Simulation summary

Compound, Symmetry, Case, Theory, Remark, Result, observed
GaAl3P2As2, Cmm2, "Ge substituting for Ga, 1 in 4", HSE, -, theoretical widest gap near the Fermi level 1.531 eV; theoretical gap between filled and empty levels 0.000 eV, -
AgCd2GaS2Se2, Pm, "point defect Zn_{Ga}, 1 in 4", HSE, -, theoretical widest gap near the Fermi level 0.506 eV; theoretical gap between filled and empty levels 0.000 eV, -
Mg2Pb3S3Se2, C2/m, "point defect Br_{S} (next to 3 Mg and 3 Pb), 1 in 9", LAK, -, theoretical widest gap near the Fermi level 1.030 eV; theoretical gap between filled and empty levels 0.000 eV, -
ordered BeS0.5Se0.5, I-42d, "point defect As_{S}, 1 in 8", DD-RSH-CAM, "doubtful: differences from other cells or methods may come from unequal k-meshes, smearings or other settings", theoretical widest gap near the Fermi level 2.080 eV; net spin moment of the cell 1 μB; largest spin moment on one atom 0.317 μB, -
half-Heusler AsLiZn, F-43m, "point defect As_{i}^{×}, 48-atom cell", DD-r²SCANH, doubtful, theoretical widest gap near the Fermi level 0.567 eV, undoped AsLiZn (F-43m): band gap 1.51 eV
Al2N6Sc3Y, C2/m, "point defect V_{N}^{×} (next to 3 Al, 2 Sc and 1 Y), 36-atom cell", HSE, -, theoretical widest gap near the Fermi level 0.619 eV; theoretical gap between filled and empty levels 0.000 eV, -
O6Ta2Zn, Imm2, "point defect Cl_{O} (site 2 of 3), 1 in 24", r²SCAN, -, theoretical widest gap near the Fermi level 3.367 eV; theoretical gap between filled and empty levels 0.000 eV, undoped O6Ta2Zn (Pbcn): band gap 4.36 eV
MgO7Si2Sn, C2, -, PBEsol0, -, theoretical widest gap near the Fermi level 6.151 eV; theoretical gap between filled and empty levels 6.151 eV, -